Simulation summary

HF-modified GaN(0001) (1.0 HF adsorbed per nm², top Ga initially 75% NH2-capped and 25% NH3-capped) (1.05 nm² cell) was studied in r²SCAN+rVV10 (remark: from a provisional projection; the polar slab has an unscreened field), where its mean ICOHP of the intact Ga–N back bonds before modification, for surface Ga bonded to 1 F of the added atoms equals -5.66 eV and its average Ga-N back-bond ICOHP after surface modification (unbroken bonds, surface Ga with 1 added F) equals -6.01 eV.